formula  symmetry  functional  result
cubic AuInZn  F$\bar{4}$3m  DFT (r2SCAN)  unscreened Drude ħω_p 8.58 eV; lowest bulk plasmon energy 8.52 eV; localized surface plasmon resonance quality factor −ε$_1$/ε$_2$ at 633 nm 1.9; absorptance averaged over the solar spectrum in the opaque limit 20 %; visible transmittance T$_{vis}$ at a film thickness of 10 nm 35 %; avg. Im ε$_{inter}$ for λ from 800 to 2500 nm 22
Sc9MgZr2  P4/mmm  DFT (r2SCAN)  ρλ figure of merit along the worst transport axis 32.7 ×10⁻¹⁶ Ω m²; current spin polarisation P -2 %
orthorhombic HNa$_2$P  Cmcm  DFT (r2SCAN)  electron density-of-states effective mass 0.38 m_0; CB effective density of states at 300 K 5.9e+18 cm⁻³; ΔE to next CB 0.25 eV; effective mass of holes 1.6 m_0; hole density-of-states effective mass 2.6 m_0; N$_V$ (300 K) 1.1e+20 cm⁻³
tetragonal Mn$_3$O$_8$Ta$_2$  I4$_1$/a  r2SCAN+U  E$_f$ -2.68 eV atom⁻¹